Computed values

Compound & Space group & Theory & Result \\
\hline
Mg5PtAu2 & Pbam & r2SCAN & real part of the relative permittivity at 633 nm -21; imaginary relative permittivity (2nk) at 633 nm 13 \\
ZnVP2O7 & P-1 & r2SCAN+U & total magnetic moment per atom 0.00 Bohr magnetons per atom \\
Al3Te3I & Pnma & HSE06 & calculated minimum vertical gap between the valence and conduction bands 2.54 eV; calculated E_gap with SO coupling 2.50 eV; calculated direct band gap with SOC 2.50 eV \\
Ba2V2Te2O11 & P21/m & r2SCAN & effective mass of holes in the b direction 2.8 m_0; effective mass of holes at 11° to the a-axis 9.7 m_0; effective hole mass along a direction tilted 11° from the normal to the a–b plane 32 m_0 \\